Relaxed structures from a DFT study of I on Se's site in MgZnSe2 (P-4m2)

They can include metastable forms and reference structures, such as a clean host or a free molecule. Learned potentials proposed many of the starting structures, and made any amorphous part.

A periodic cell (IMg12Se23Zn12, charge +1), relaxed in r2SCAN+rVV10 with forces of up to 0.11 eV/Å left:
48
Lattice="-4.0806 -8.1612 -5.8158 4.0806 -8.1612 5.8158 -8.1612 4.0806 5.8158" pbc="T T T"
Zn -6.406 -6.123 -2.724
Se -2.086 -12.24 -1.568
Se -6.128 -8.19 -1.503
Se -2.024 -8.19 -1.496
Se -6.123 -4.054 -1.504
Se -2.022 -4.045 -1.494
Mg 0.021 -8.161 0.031
Mg -4.078 -8.142 0.015
Mg -8.161 -4.091 0.027
Mg -4.075 -4.091 0.018
I 0.01 -14.282 1.526
Se -4.085 -10.196 1.508
Se -0.016 -10.211 1.533
Se -8.144 -6.129 1.529
Se -4.066 -6.116 1.528
Se -0.007 -6.121 1.527
Se -8.093 -2.029 1.512
Se -4.074 -2.045 1.521
Se -0.001 -2.032 1.534
Zn -6.126 -10.203 2.875
Zn -2.071 -10.184 2.895
Zn -10.185 -6.117 2.876
Zn -6.096 -6.108 2.899
Zn -2.036 -6.12 2.915
Zn -2.055 -2.058 2.896
Zn -6.076 -2.044 2.936
Zn -9.89 -2.035 3.116
Se -6.07 -12.243 4.257
Se -6.077 -8.165 4.256
Se -2.043 -8.164 4.286
Se 1.999 -8.165 4.252
Se -6.128 -4.087 4.296
Se -2.047 -4.079 4.286
Se -6.12 0.003 4.297
Mg -8.164 -7.948 5.615
Mg -0.012 -8.188 5.806
Mg -4.069 -8.141 5.814
Mg -4.085 -4.081 5.802
Mg -0.016 -4.061 5.805
Mg -8.136 -0.002 5.847
Mg -4.095 -0.012 5.834
Se -4.086 -6.114 7.334
Se -0.047 -6.126 7.301
Se -4.084 -2.053 7.337
Zn -6.119 -6.124 8.687
Zn -2.059 -6.139 8.714
Zn -6.12 -2.043 8.69
Mg -4.079 -4.294 11.433

A periodic cell (IMg12Se23Zn12, charge -1), relaxed in r2SCAN+rVV10:
48
Lattice="-4.0806 -8.1612 -5.8158 4.0806 -8.1612 5.8158 -8.1612 4.0806 5.8158" pbc="T T T"
Zn -2.093 -10.289 -2.964
Zn -6.358 -6.14 -2.799
Se -2.13 -8.321 -1.606
Se -6.123 -8.208 -1.551
Se -6.138 -4.071 -1.557
Se -2.156 -3.914 -1.578
Se -2.016 -12.253 -1.499
Mg -4.074 -12.201 -0.022
Mg -8.144 -8.168 0
Mg -4.054 -8.181 -0.04
Mg -8.156 -4.114 -0.005
Mg -4.084 -4.033 -0.001
Se -0.044 -10.011 1.445
Se -0.013 -2.224 1.429
Se -8.136 -2.053 1.392
Se -4.11 -10.194 1.534
Se -8.137 -6.147 1.522
Se -4.021 -6.127 1.478
I 0.075 -14.277 1.569
Se -4.151 -2.046 1.59
Se 0.049 -6.109 1.701
Zn -2.034 -2.079 2.817
Zn -6.14 -10.198 2.912
Zn -2.039 -10.173 2.867
Zn 1.94 -10.107 2.889
Zn -6.058 -6.144 2.859
Zn -2.024 -6.111 2.95
Zn 2.087 -6.124 2.99
Zn -6.265 -2.055 3.015
Zn -8.942 -2.032 3.799
Se -6.112 -12.239 4.272
Se -6.095 -8.159 4.27
Se -2.054 -8.164 4.298
Se 2.026 -8.139 4.343
Se -6.059 -4.176 4.281
Se -2.043 -4.054 4.306
Se -6.055 0.072 4.281
Mg -8.129 -7.932 5.743
Mg -8.208 -3.806 5.667
Mg -8.211 -0.263 5.663
Mg -8.15 3.868 5.742
Mg -0.029 -8.221 5.838
Mg -4.077 -8.138 5.83
Mg -4.074 -4.087 5.825
Se -0.054 -6.111 7.282
Se -4.12 -6.103 7.356
Se -4.087 -2.044 7.351
Zn -2.066 -6.106 8.705

A periodic cell (IMg12Se23Zn12, atomic moments summing to 0.5 μB), relaxed in r2SCAN+rVV10:
48
Lattice="-4.0806 -8.1612 -5.8158 4.0806 -8.1612 5.8158 -8.1612 4.0806 5.8158" pbc="T T T"
Zn -6.363 -6.128 -2.775
Se -2.059 -12.253 -1.533
Se -2.09 -8.275 -1.533
Se -6.13 -8.191 -1.523
Se -6.137 -4.063 -1.528
Se -2.092 -3.965 -1.534
Mg -4.093 -12.216 -0.012
Mg -4.08 -8.163 0.003
Mg -8.167 -4.098 0.014
Mg -4.084 -4.073 0.004
Se -4.097 -10.2 1.53
Se -0.022 -10.12 1.491
Se -8.148 -6.138 1.522
Se -4.056 -6.12 1.51
Se 0.011 -2.117 1.484
Se -8.085 -2.04 1.465
Se -4.059 -2.043 1.536
I 0.076 -14.283 1.585
Se 0.012 -6.115 1.599
Zn -6.133 -10.201 2.895
Zn -2.049 -10.182 2.885
Zn 2.007 -10.152 2.872
Zn -10.208 -6.166 2.871
Zn -6.091 -6.123 2.882
Zn -2.034 -6.118 2.925
Zn -2.011 -2.059 2.873
Zn -6.101 -2.048 2.915
Zn -9.173 -2.041 3.665
Se -6.1 -12.245 4.266
Se -6.099 -8.16 4.267
Se -2.054 -8.163 4.288
Se 2.013 -8.148 4.285
Se -6.103 -4.109 4.274
Se -2.047 -4.07 4.29
Se -6.099 0.018 4.273
Mg -8.16 -7.983 5.703
Mg -8.165 3.909 5.699
Mg -0.021 -8.195 5.81
Mg -4.08 -8.142 5.822
Mg -4.086 -4.076 5.806
Mg -8.186 -3.972 5.763
Mg -8.185 -0.105 5.757
Mg -4.091 -0.011 5.819
Se -4.101 -6.105 7.335
Se -0.048 -6.122 7.299
Se -4.088 -2.045 7.342
Zn -2.064 -6.125 8.708
Zn -6.107 -2.041 8.739

A periodic cell (IMg24Se47Zn24, charge +1), relaxed in r2SCAN+rVV10:
96
Lattice="0 8.1612 11.6317 8.1612 -12.2419 0 8.1612 12.2419 0" pbc="T T T"
Mg 8.163 -4.051 0.007
Mg 4.105 -0.024 0
Mg 8.164 -0.004 0.003
Mg 8.163 8.129 0.01
I 8.164 -10.2 1.527
Se 8.165 -6.103 1.537
Se 4.095 -2.046 1.532
Se 8.163 -2.03 1.54
Se 12.234 -2.048 1.528
Se 4.153 2.039 1.508
Se 8.17 2.038 1.52
Se 12.185 2.039 1.502
Se 4.098 6.123 1.528
Se 8.164 6.102 1.533
Se 12.232 6.124 1.527
Se 8.165 10.178 1.542
Zn 6.1 -6.097 2.892
Zn 10.228 -6.097 2.889
Zn 6.129 -2.042 2.921
Zn 10.199 -2.043 2.917
Zn 6.177 2.038 2.931
Zn 10.166 2.035 2.927
Zn 6.132 6.116 2.917
Zn 10.197 6.115 2.917
Zn 6.101 10.176 2.897
Zn 10.228 10.175 2.9
Zn 2.376 2.043 3.119
Zn 13.958 2.043 3.118
Se 6.12 -4.084 4.294
Se 10.205 -4.084 4.292
Se 2.054 -0.029 4.314
Se 6.123 -0.001 4.299
Se 10.209 -0.004 4.296
Se 14.277 -0.029 4.313
Se 2.058 4.115 4.313
Se 6.13 4.077 4.295
Se 10.204 4.076 4.293
Se 14.278 4.114 4.314
Se 6.126 8.157 4.29
Se 10.198 8.155 4.292
Mg 8.162 -4.085 5.811
Mg 4.105 -0.015 5.847
Mg 8.167 0.003 5.815
Mg 12.225 -0.016 5.843
Mg 4.112 4.097 5.84
Mg 8.169 4.082 5.822
Mg 12.22 4.093 5.837
Mg 4.086 8.155 5.811
Mg 8.161 8.153 5.822
Mg 12.237 8.153 5.813
Mg 8.165 12.252 5.85
Mg 8.168 16.312 5.847
Se 8.165 -6.119 7.343
Se 8.165 -2.043 7.335
Se 4.07 2.045 7.336
Se 8.166 2.038 7.34
Se 12.259 2.043 7.335
Se 4.103 6.127 7.348
Se 8.165 6.117 7.346
Se 12.227 6.122 7.346
Se 4.088 10.187 7.345
Se 8.164 10.197 7.341
Se 12.24 10.185 7.346
Se 8.164 14.284 7.362
Zn 6.125 -2.043 8.695
Zn 10.205 -2.043 8.696
Zn 6.113 2.064 8.697
Zn 10.217 2.062 8.698
Zn 2.059 6.098 8.701
Zn 6.136 6.117 8.737
Zn 10.194 6.117 8.733
Zn 14.269 6.096 8.7
Zn 6.127 10.195 8.725
Zn 10.199 10.195 8.725
Zn 6.121 14.282 8.739
Zn 10.206 14.283 8.739
Se 6.081 0.005 10.07
Se 10.249 0.004 10.073
Se 2.041 4.083 10.113
Se 6.126 4.075 10.112
Se 10.201 4.075 10.111
Se 14.287 4.082 10.113
Se 2.085 8.154 10.078
Se 6.133 8.16 10.107
Se 10.196 8.158 10.107
Se 14.247 8.153 10.075
Se 6.129 12.236 10.101
Se 10.199 12.237 10.101
Mg 8.163 0.22 11.446
Mg 8.164 20.181 11.455
Mg 4.083 4.081 11.629
Mg 12.243 4.079 11.627
Mg 12.225 8.134 11.627
Mg 8.163 12.238 11.629
Mg 4.104 12.263 11.629
Mg 12.224 12.265 11.627

A periodic cell (IMg24Se47Zn24, atomic moments summing to 0.5 μB), relaxed in r2SCAN+rVV10:
96
Lattice="0 8.1612 11.6317 8.1612 -12.2419 0 8.1612 12.2419 0" pbc="T T T"
Mg 4.099 -0.02 0.004
Mg 4.101 4.099 0.003
Se 8.158 -6.082 1.514
Se 4.092 -2.059 1.522
Se 8.174 -2.018 1.513
Se 12.237 -2.035 1.509
Se 4.155 2.04 1.47
Se 8.181 2.036 1.517
Se 12.201 2.04 1.504
Se 4.088 6.141 1.52
Se 8.164 6.106 1.509
Se 12.234 6.118 1.511
Se 8.15 10.172 1.514
I 8.243 -10.207 1.586
Zn 6.107 -6.102 2.885
Zn 10.21 -6.046 2.894
Zn 6.137 -2.044 2.899
Zn 10.202 -2.008 2.9
Zn 6.149 2.036 2.916
Zn 10.178 2.037 2.915
Zn 6.133 6.126 2.9
Zn 10.196 6.091 2.899
Zn 10.211 10.134 2.889
Zn 6.107 10.186 2.89
Zn 14.049 2.04 3.054
Zn 3.07 2.045 3.679
Se 6.126 -4.084 4.282
Se 10.207 -4.026 4.286
Se 6.146 -0.023 4.281
Se 10.206 0.012 4.298
Se 14.267 -0.024 4.306
Se 6.144 4.098 4.273
Se 10.201 4.066 4.29
Se 14.27 4.109 4.301
Se 1.997 4.207 4.292
Se 10.204 8.113 4.282
Se 6.124 8.166 4.281
Se 10.164 12.121 4.292
Mg 8.165 -4.079 5.805
Mg 8.161 -0.001 5.817
Mg 12.226 -0.019 5.835
Mg 4.068 0.084 5.772
Mg 4.067 4.001 5.767
Mg 0.005 4.092 5.83
Mg 8.158 4.083 5.813
Mg 12.224 4.102 5.825
Mg 4.084 8.137 5.809
Mg 8.165 8.162 5.805
Mg 12.243 8.193 5.807
Mg 8.168 12.235 5.83
Se 8.161 -6.108 7.345
Se 8.168 -2.043 7.339
Se 8.158 2.041 7.342
Se 12.254 2.046 7.322
Se 4.099 6.081 7.303
Se 8.165 6.123 7.33
Se 12.238 6.143 7.328
Se 4.086 10.18 7.337
Se 8.154 10.192 7.346
Se 12.251 10.244 7.31
Se 8.18 14.286 7.336
Se 4.084 2.045 7.405
Zn 6.113 -2.032 8.686
Zn 10.207 -2.044 8.704
Zn 6.123 2.054 8.739
Zn 10.212 2.056 8.695
Zn 2.072 6.11 8.681
Zn 6.115 6.124 8.698
Zn 10.2 6.133 8.706
Zn 14.275 6.121 8.702
Zn 6.119 10.193 8.729
Zn 10.218 10.209 8.694
Zn 6.132 14.283 8.703
Zn 10.207 14.283 8.751
Se 6.109 -0.008 10.094
Se 10.24 0.008 10.075
Se 2.037 4.097 10.104
Se 6.132 4.099 10.103
Se 10.209 4.089 10.086
Se 14.28 4.083 10.084
Se 6.123 8.149 10.095
Se 2.077 8.151 10.076
Se 10.2 8.171 10.086
Se 14.255 8.169 10.076
Se 6.122 12.249 10.087
Se 10.191 12.229 10.105
Mg 8.176 0.153 11.514
Mg 8.164 20.246 11.496
Mg 4.085 4.078 11.613
Mg 8.171 4.121 11.614
Mg 12.245 4.085 11.613
Mg 8.161 8.174 11.611
Mg 12.226 8.152 11.615
Mg 8.151 12.226 11.623
Mg 12.229 12.254 11.616
Mg 8.153 16.296 11.612

A periodic cell (IMg12Se23Zn12, charge +1), relaxed in HSE06:
48
Lattice="-4.0806 -8.1612 -5.8158 4.0806 -8.1612 5.8158 -8.1612 4.0806 5.8158" pbc="T T T"
Zn -6.406 -6.123 -2.722
Se -2.087 -12.24 -1.563
Se -6.127 -8.19 -1.497
Se -2.024 -8.19 -1.491
Se -6.123 -4.053 -1.498
Se -2.023 -4.045 -1.488
Mg 0.021 -8.161 0.031
Mg -4.079 -8.142 0.015
Mg -8.159 -4.091 0.026
Mg -4.076 -4.091 0.018
I 0.009 -14.282 1.521
Se -4.084 -10.196 1.502
Se -0.017 -10.211 1.528
Se -8.144 -6.129 1.523
Se -4.065 -6.116 1.523
Se -0.009 -6.121 1.523
Se -8.094 -2.029 1.506
Se -4.074 -2.045 1.515
Se -0.002 -2.032 1.53
Zn -6.125 -10.202 2.874
Zn -2.071 -10.184 2.897
Zn -10.186 -6.117 2.875
Zn -6.096 -6.107 2.898
Zn -2.036 -6.12 2.917
Zn -2.055 -2.058 2.898
Zn -6.076 -2.043 2.934
Zn -9.891 -2.035 3.116
Se -6.069 -12.242 4.261
Se -6.076 -8.164 4.26
Se -2.042 -8.164 4.291
Se 1.998 -8.165 4.257
Se -6.128 -4.086 4.301
Se -2.046 -4.08 4.292
Se -6.119 0.004 4.302
Mg -8.163 -7.948 5.615
Mg -0.013 -8.188 5.806
Mg -4.067 -8.141 5.814
Mg -4.083 -4.081 5.801
Mg -0.017 -4.061 5.805
Mg -8.135 -0.003 5.847
Mg -4.094 -0.012 5.834
Se -4.087 -6.114 7.328
Se -0.046 -6.126 7.295
Se -4.084 -2.053 7.331
Zn -6.12 -6.125 8.687
Zn -2.058 -6.138 8.713
Zn -6.121 -2.043 8.69
Mg -4.078 -4.294 11.433

A periodic cell (IMg12Se23Zn12, net moment 1 μB), relaxed in HSE06:
48
Lattice="-4.0806 -8.1612 -5.8158 4.0806 -8.1612 5.8158 -8.1612 4.0806 5.8158" pbc="T T T"
Zn -6.363 -6.128 -2.773
Se -2.059 -12.253 -1.528
Se -2.09 -8.275 -1.527
Se -6.129 -8.191 -1.517
Se -6.136 -4.063 -1.522
Se -2.092 -3.965 -1.528
Mg -4.094 -12.216 -0.012
Mg -4.081 -8.163 0.003
Mg -8.166 -4.098 0.014
Mg -4.085 -4.073 0.004
Se -4.096 -10.201 1.525
Se -0.024 -10.12 1.487
Se -8.149 -6.139 1.516
Se -4.055 -6.12 1.505
Se 0.01 -2.117 1.479
Se -8.086 -2.04 1.459
Se -4.058 -2.043 1.531
I 0.074 -14.283 1.58
Se 0.01 -6.115 1.595
Zn -6.133 -10.2 2.894
Zn -2.049 -10.182 2.887
Zn 2.006 -10.152 2.872
Zn -10.209 -6.167 2.871
Zn -6.09 -6.122 2.88
Zn -2.035 -6.118 2.928
Zn -2.012 -2.059 2.875
Zn -6.101 -2.047 2.913
Zn -9.174 -2.041 3.665
Se -6.099 -12.245 4.27
Se -6.098 -8.159 4.271
Se -2.053 -8.163 4.293
Se 2.012 -8.148 4.291
Se -6.102 -4.107 4.279
Se -2.046 -4.07 4.296
Se -6.098 0.019 4.277
Mg -8.16 -7.983 5.703
Mg -8.164 3.909 5.699
Mg -0.022 -8.196 5.81
Mg -4.078 -8.143 5.821
Mg -4.085 -4.076 5.806
Mg -8.185 -3.972 5.763
Mg -8.185 -0.105 5.757
Mg -4.09 -0.011 5.818
Se -4.102 -6.105 7.33
Se -0.047 -6.122 7.294
Se -4.088 -2.046 7.337
Zn -2.064 -6.124 8.706
Zn -6.108 -2.041 8.739

A periodic cell (IMg12Se23Zn12, charge -1), relaxed in HSE06:
48
Lattice="-4.0806 -8.1612 -5.8158 4.0806 -8.1612 5.8158 -8.1612 4.0806 5.8158" pbc="T T T"
Zn -2.095 -10.284 -2.97
Zn -6.356 -6.138 -2.799
Se -2.134 -8.323 -1.6
Se -2.164 -3.916 -1.569
Se -2.015 -12.245 -1.493
Se -6.113 -8.205 -1.544
Se -6.131 -4.069 -1.549
Mg -4.071 -12.195 -0.021
Mg -8.138 -8.165 -0.001
Mg -4.05 -8.184 -0.037
Mg -8.155 -4.119 -0.007
Mg -4.083 -4.029 0.006
Se -0.038 -10.007 1.433
Se -0.012 -2.228 1.419
Se -8.135 -2.054 1.378
Se -4.111 -10.192 1.534
Se -8.136 -6.146 1.52
Se -4.026 -6.128 1.468
I 0.084 -14.279 1.576
Se -4.156 -2.049 1.595
Se 0.052 -6.109 1.706
Zn -2.033 -2.075 2.814
Zn -6.144 -10.204 2.912
Zn -2.032 -10.173 2.862
Zn 1.94 -10.114 2.884
Zn -6.056 -6.14 2.859
Zn -2.03 -6.111 2.946
Zn 2.09 -6.122 2.996
Zn -6.277 -2.048 3.026
Zn -8.973 -2.034 3.775
Se -6.115 -12.245 4.282
Se -6.096 -8.16 4.274
Se -2.051 -8.166 4.303
Se 2.024 -8.145 4.347
Se -6.058 -4.171 4.291
Se -2.038 -4.053 4.307
Se -6.056 0.078 4.296
Mg -8.131 -7.933 5.746
Mg -8.209 -3.796 5.663
Mg -8.213 -0.274 5.659
Mg -8.154 3.867 5.746
Mg -0.028 -8.23 5.841
Mg -4.076 -8.135 5.828
Mg -4.068 -4.09 5.825
Se -0.05 -6.111 7.268
Se -4.089 -2.043 7.339
Se -4.118 -6.104 7.353
Zn -2.062 -6.108 8.7

A periodic cell (IMg12Se23Zn12, charge +1), relaxed in DD-RSH-CAM:
48
Lattice="-4.0806 -8.1612 -5.8158 4.0806 -8.1612 5.8158 -8.1612 4.0806 5.8158" pbc="T T T"
Zn -6.406 -6.123 -2.722
Se -2.086 -12.24 -1.551
Se -6.127 -8.19 -1.484
Se -2.024 -8.19 -1.478
Se -6.123 -4.053 -1.485
Se -2.022 -4.045 -1.476
Mg 0.021 -8.161 0.031
Mg -4.078 -8.142 0.015
Mg -8.16 -4.091 0.027
Mg -4.075 -4.091 0.018
I 0.009 -14.282 1.508
Se -4.085 -10.196 1.49
Se -0.017 -10.212 1.515
Se -8.144 -6.129 1.51
Se -4.065 -6.116 1.511
Se -0.008 -6.122 1.51
Se -8.094 -2.029 1.494
Se -4.074 -2.045 1.503
Se -0.002 -2.032 1.517
Zn -6.126 -10.201 2.874
Zn -2.071 -10.184 2.897
Zn -10.186 -6.117 2.875
Zn -6.096 -6.107 2.898
Zn -2.036 -6.12 2.917
Zn -2.055 -2.058 2.898
Zn -6.076 -2.043 2.935
Zn -9.891 -2.035 3.116
Se -6.069 -12.242 4.274
Se -6.076 -8.164 4.273
Se -2.042 -8.164 4.304
Se 1.999 -8.166 4.269
Se -6.128 -4.085 4.313
Se -2.046 -4.08 4.304
Se -6.12 0.004 4.314
Mg -8.163 -7.948 5.615
Mg -0.012 -8.189 5.806
Mg -4.068 -8.141 5.814
Mg -4.084 -4.081 5.801
Mg -0.016 -4.062 5.805
Mg -8.135 -0.003 5.847
Mg -4.095 -0.012 5.834
Se -4.087 -6.114 7.315
Se -0.047 -6.126 7.283
Se -4.084 -2.053 7.319
Zn -6.12 -6.125 8.687
Zn -2.059 -6.138 8.713
Zn -6.121 -2.043 8.69
Mg -4.078 -4.294 11.433

A periodic cell (IMg12Se23Zn12, net moment 1 μB), relaxed in DD-RSH-CAM:
48
Lattice="-4.0806 -8.1612 -5.8158 4.0806 -8.1612 5.8158 -8.1612 4.0806 5.8158" pbc="T T T"
Zn -6.353 -6.129 -2.781
Se -2.052 -12.247 -1.51
Se -2.097 -8.273 -1.516
Se -6.125 -8.192 -1.504
Se -6.135 -4.064 -1.508
Se -2.103 -3.966 -1.513
Mg -4.086 -12.215 -0.011
Mg -4.082 -8.165 0.004
Mg -8.168 -4.099 0.013
Mg -4.089 -4.073 0.008
Se -8.091 -2.039 1.436
Se -4.102 -10.201 1.511
Se -0.023 -10.12 1.468
Se -8.138 -6.139 1.502
Se -4.055 -6.122 1.489
Se 0.011 -2.12 1.46
Se -4.063 -2.043 1.513
I 0.092 -14.281 1.574
Se 0.012 -6.116 1.587
Zn -6.138 -10.204 2.898
Zn -2.05 -10.184 2.883
Zn 2.005 -10.155 2.866
Zn -10.206 -6.165 2.862
Zn -6.086 -6.12 2.889
Zn -2.037 -6.115 2.932
Zn -2.013 -2.06 2.87
Zn -6.104 -2.043 2.914
Zn -9.202 -2.038 3.638
Se -6.105 -12.246 4.292
Se -6.102 -8.163 4.29
Se -2.053 -8.165 4.311
Se 2.017 -8.153 4.309
Se -6.104 -4.103 4.297
Se -2.042 -4.066 4.315
Se -6.101 0.019 4.298
Mg -8.158 -7.987 5.712
Mg -8.165 3.912 5.709
Mg -0.017 -8.194 5.81
Mg -4.082 -8.139 5.821
Mg -4.084 -4.078 5.805
Mg -8.187 -3.965 5.757
Mg -8.188 -0.113 5.752
Mg -4.089 -0.012 5.817
Se -4.097 -6.104 7.317
Se -0.043 -6.12 7.275
Se -4.089 -2.047 7.318
Zn -2.06 -6.126 8.709
Zn -6.104 -2.04 8.745

A periodic cell (IMg12Se23Zn12, charge -1), relaxed in DD-RSH-CAM:
48
Lattice="-4.0806 -8.1612 -5.8158 4.0806 -8.1612 5.8158 -8.1612 4.0806 5.8158" pbc="T T T"
Zn -2.095 -10.283 -2.973
Zn -6.349 -6.14 -2.801
Se -2.141 -8.322 -1.584
Se -2.171 -3.917 -1.551
Se -2.014 -12.243 -1.476
Se -6.112 -8.207 -1.531
Se -6.132 -4.07 -1.536
Mg -4.07 -12.195 -0.021
Mg -8.134 -8.164 0
Mg -4.055 -8.184 -0.035
Mg -8.156 -4.119 -0.009
Mg -4.091 -4.029 0.009
Se -0.039 -10.003 1.416
Se -4.026 -6.128 1.45
Se -0.013 -2.231 1.403
Se -8.139 -2.054 1.357
Se -4.11 -10.193 1.521
Se -8.134 -6.145 1.507
I 0.101 -14.279 1.576
Se -4.162 -2.048 1.585
Se 0.049 -6.109 1.7
Zn -2.033 -2.075 2.816
Zn -6.143 -10.204 2.912
Zn -2.031 -10.174 2.864
Zn 1.941 -10.115 2.88
Zn -6.053 -6.142 2.858
Zn -2.035 -6.11 2.951
Zn 2.093 -6.122 2.997
Zn -6.284 -2.047 3.031
Zn -9.007 -2.033 3.748
Se -6.116 -12.244 4.297
Se -6.098 -8.161 4.289
Se -2.052 -8.166 4.318
Se -6.049 -4.177 4.304
Se -2.036 -4.05 4.323
Se -6.047 0.084 4.309
Se 2.025 -8.147 4.364
Mg -8.203 -3.79 5.658
Mg -8.207 -0.28 5.654
Mg -0.029 -8.231 5.843
Mg -4.077 -8.134 5.826
Mg -8.129 -7.934 5.751
Mg -4.065 -4.092 5.826
Mg -8.152 3.868 5.75
Se -4.116 -6.106 7.34
Se -0.044 -6.11 7.252
Se -4.087 -2.043 7.323
Zn -2.058 -6.105 8.698
